Simulation summary

Formula & Symmetry & Case & Functional & Remark & Number density of defects degrading the 300 K lattice thermal conductivity by 10% [per cm³] & Number density of defects degrading the 300 K lattice thermal conductivity by 50% [per cm³] \\
\hline
AlSb & F-43m & Mo on Al's site, charge +1, 2 unpaired electrons, no free-carrier scattering & PBEsol (partly with r²SCAN force constants) + T-matrix and Boltzmann transport & the same calculation in r2SCAN missed its lab check on dopants that give free carriers; the defect's scattering is probably a little low; leaves out scattering by the defect's spin or reorientation & 7.9e+18 & 1.2e+20 \\